Computed values

crystal  symmetry  system  experimental value  functional  remark  computed band gap [eV]
Tl2GeClBr3  Immm  -  -  HSE  -  1.58
TiNiPb  F-43m  on the lattice of TiPtPb  -  r2SCAN0  -  1.07
PtBiSe  Pmn21  -  PtBiSe (pyrite type): band gap = 0 eV (a metal, no gap)  r²SCAN  -  0.00
GaSeS  Pmna  -  -  TASK  -  2.19
CaInCl3  R3m  -  -  GW (G0W0@r2SCAN)  -  6.12
CaPdCu  Imma  -  -  HSE  -  0.00
BaSi2  P4332  +1.5% biaxial strain in the (001) plane  unstrained BaSi2 (Pnma): band gap = 1.3 eV  TPSS  -  0.00
Mn2SnGe  I4mm  +1% biaxial strain in the (001) plane  -  HISS  -  0.00
Ba3Fe2GeO9  P-3m1  on the lattice of Ba3Fe2SnO9  -  HSE  -  0.00
CdSe  Fm-3m  +1.5% uniaxial strain along [001], other dimensions held  unstrained CdSe (α, P63mc): band gap = 1.74 eV (298 K)  HSE  doubtful  0.32
IrN2  P21/c  -1.5% biaxial strain in the (100) plane  -  HSEsol  -  1.09
TiPdNi2Ge2  P4mm  -  -  GGA-PBEsol  -  0.00
Ti6AgSe8  R-3  -  -  PBEsol+DMFT  -  0.00
LaYMn2CSi2  Cm  -  -  GGA-PBEsol  -  0.00
BaMn2Al2  I4/mmm  -  -  HSE  -  0.00
CaAl2Te4  I422  -  -  CAM-B3LYP  -  4.61
Hf2ZrTiO8  C2/m  +1% biaxial strain in the (001) plane  -  GW (G0W0@HSE06)  -  4.64
CsSe3  P-1  +1.6% uniaxial strain along [001]  -  PBE0  -  2.47
Sr3MoO6  P21/c  -  -  DD-r2SCANH  -  4.41
C18H8O4  P21/c  -  -  DSH  -  4.51
SnInScTe4  -  2D sheet  -  HSE  -  0.24
HfZr3Mo2Si4  Amm2  -  -  HSE12  -  0.00
C4H6O2Se2  P-1  -  -  TASK  -  2.49
HgPbS2  P-4m2  -  -  PBE0  -  1.88